According to ωB97M-V//ωB97X-D3(BJ), the reactant complex (RC) of the oxidative addition RhCl3(g) + NH3(g) → RhH(NH2)Cl3(g) (2S+1 = 1) (remark: not checked against measurements; a ground state's spin is unsure) has an enthalpy relative to the separated reactants at 298 K of -149.2 kJ mol⁻¹.
At the ωB97X-D3(BJ) level, gaseous PMe2(OtBu) (name: (tert-butoxy)dimethylphosphine) shows a zero-point vibrational energy (ZPVE) of 5.524 eV.
According to scalar-relativistic PBE0, the isolated neutral Sc–Tc diatomic system (lowest state found, referenced to the free atoms) (remark: not checked against measurements) has a pair interaction energy at an interatomic distance of 2 Å of -2.708 eV.
At the transition-state theory on r2SCAN+rVV10 level, the reaction O-H* + SiH3Me → O-SiH2Me* + H2 (first ligand exchange) on amorphous SiO2 with 4.1 OH per nm² (1.45 nm² cell) (remark: this method missed its lab check on barriers; one patch of a glass that a learned potential made) shows a log10(k$_{f}$/s⁻¹) at 300 °C starting from the adsorbed pre-reaction complex of -0.8 and a log10(k$_{f}$/s⁻¹) at 400 °C starting from the adsorbed pre-reaction complex of 0.9.